GAM predicts that ordered In₀.₈Al₀.₂P₀.₈Sb₀.₂ in Imm2 has a bulk modulus B of 55 GPa.

hybrid DFT (HSE06) gives FSiSr in R3̄m a bulk modulus B of 64 GPa.

DFT (r2SCAN) gives Al₃Ga₂InN₆ in P3m1 a bulk modulus B of 191 GPa.

MACE-MPA-0 (machine-learned potential) gives CrHfPd₆ in P4/mmm a bulk modulus B of 161 GPa.

SevenNet-0 (machine-learned potential) predicts that NiAu7 in I4/mmm (remark: doubtful) has a bulk modulus B of 131 GPa.

PBE0 predicts that HKSe in P2₁/m (on the lattice of RbHSe) has a bulk modulus B of 6 GPa.

PET-OMAD-S (machine-learned potential) gives V7Mo in P4/mmm a bulk modulus B of 173 GPa.

MACE-MPA-0 (machine-learned potential) gives MgMn₃SeTe₃ in Amm2 (remark: not the ground state) a bulk modulus B of 38 GPa.

DFT (PBEsol) predicts that Au₂Cu₃Ga₂Ni in Amm2 has a bulk modulus B of 158 GPa.

DFT (PBEsol) predicts that In₂Rh in Fm3̄m has a bulk modulus B of 108 GPa.

DFT (r2SCAN) gives GaNiSc₂ in P4/mmm (remark: doubtful: differences from other cells or methods may come from unequal k-meshes, smearings or other settings) a bulk modulus B of 99 GPa.

DFT (r2SCAN) gives Cu₃Pd₅ in P4/mmm (on the lattice of Au5Cu3) a bulk modulus B of 90 GPa.